Simulation summary

| formula | symmetry | method | result |
|---|---|---|---|
| La4BiNS2 | Cmcm | HSE | computed band gap with spin-orbit coupling 0.00 eV |
| monoclinic Ti3Fe5As4 | Pm | HSE | computed band gap 0.00 eV |